Calculated properties

We ran r²SCAN+rVV10 on an Ag(Cu) center (7-fold site) in SrCu3Ge2 (P6_3/mmc, #194) (1 in 18) and found that its density of states within about 0.4 eV of the Fermi level is 0.377 states/eV per atom. We ran r²SCAN+D3(BJ)-ATM on a V(Se)^× center (site 2 of 2) in La6PtSe3S2 (P-1, #2) (36-atom cell) and found that its density of states within about 0.4 eV of the Fermi level is 0.642 states/eV per atom. When Sr2Rh4BiSb3 (C222) is calculated with SG4, the density of states within about 0.4 eV of the Fermi level is 0.668 states/eV per atom. When a V(Te)^× center in ZrNbSe2Te2 (P2/m, #10) (24-atom cell) is calculated with SOGGA, the density of states within about 0.4 eV of the Fermi level is 0.545 states/eV per atom. We ran r²SCAN on ZrTi6Sn4 (C2/m, #12) and found that its density of states within about 0.4 eV of the Fermi level is 0.976 states/eV per atom. When a Na(Zr) center in ZrPd3Ge2 (Pmc2_1, #26) (1 in 4) is calculated with optB88-vdW, the density of states within about 0.4 eV of the Fermi level is 0.477 states/eV per atom. When NbTa5W3 (Imm2) is calculated with TPSS, the density of states within about 0.4 eV of the Fermi level is 0.953 states/eV per atom. We ran r²SCAN+rVV10 on a Fe(V) center in TaNb4VN6 (R3, #146) (1 in 4) and found that its density of states within about 0.4 eV of the Fermi level is 0.208 states/eV per atom, its spin polarisation near the Fermi level is 2.25 %, its net spin moment of the cell is 2.665 μB and its largest spin moment on one atom is 3.171 μB. When an Au(Ir) center (site 2 of 3) in MgLa2Ir4Si3 (C222, #21) (1 in 12) is calculated with SG4, the density of states within about 0.4 eV of the Fermi level is 0.571 states/eV per atom. When a P(C) center (next to 6 Zr) in Hf3Zr3C2N4 (P3m1, #156) (1 in 6) is calculated with HSE, the density of states within about 0.4 eV of the Fermi level is 0.226 states/eV per atom. We ran rev-vdW-DF2 on a Ta(Hf)^× center (next to 3 S and 3 Se) in Hf2TaS2Se4 (P3m1, #156) (36-atom cell) and found that its density of states within about 0.4 eV of the Fermi level is 0.348 states/eV per atom. We ran r²SCAN+D3(BJ) on a W(Ti) center in TiAu2 (I4/mmm, #139) (1 in 9) and found that its density of states within about 0.4 eV of the Fermi level is 0.514 states/eV per atom, its spin polarisation near the Fermi level is 38.79 %, its net spin moment of the cell is 4.358 μB and its largest spin moment on one atom is 0.626 μB. When an Ag(Mg)^× center in Mg2YAg (Cmcm, #63) (32-atom cell) is calculated with GGA-PBEsol, the density of states within about 0.4 eV of the Fermi level is 0.633 states/eV per atom. We ran r²SCAN on a Ca(Y) center in Y2Rh3Ge (R-3m, #166) (1 in 8) and found that its density of states within about 0.4 eV of the Fermi level is 0.515 states/eV per atom. We ran HISS on In2AlN2As (P3m1, #156) and found that its density of states within about 0.4 eV of the Fermi level is 0.050 states/eV per atom. When an Au(Ni) center in HfPtNi4 (F-43m, #216) (1 in 16) is calculated with GGA-PBEsol, the density of states within about 0.4 eV of the Fermi level is 1.102 states/eV per atom. When Al substituting for In (14-fold site) in LaY2In3 (P4/mmm) (1 in 12) is calculated with vdW-DF-C09, the density of states within about 0.4 eV of the Fermi level is 0.640 states/eV per atom. When Sc7BiTe2Se2 (P1, #1) (far pair) is calculated with vdW-DF3-opt1, the density of states within about 0.4 eV of the Fermi level is 0.907 states/eV per atom. When Fe3Co4NiB4 (Cm, #8) is calculated with r²SCAN, the density of states within about 0.4 eV of the Fermi level is 0.540 states/eV per atom, the spin polarisation near the Fermi level is -54.83 % and the largest spin moment on one atom is 2.679 μB. When a Vac(V)^× center (site 2 of 3) in V3Rh5 (Amm2, #38) (32-atom cell) is calculated with GGA-PBEsol, the density of states within about 0.4 eV of the Fermi level is 1.031 states/eV per atom, the spin polarisation near the Fermi level is 1.50 %, the net spin moment of the cell is 1.819 μB and the largest spin moment on one atom is 0.562 μB. When Mo5CrC6 (Imm2, #44) is calculated with r²SCAN-L, the density of states within about 0.4 eV of the Fermi level is 0.266 states/eV per atom. When MoNi2Si3 (Pmc21) is calculated with r²SCAN, the density of states within about 0.4 eV of the Fermi level is 0.240 states/eV per atom. We ran N12 on A15 Ti3Au and found that its density of states within about 0.4 eV of the Fermi level is 1.175 states/eV per atom. We ran HSE on Mg8Pt4Pd2ZnIn (P2/m, #10) and found that its density of states within about 0.4 eV of the Fermi level is 0.272 states/eV per atom.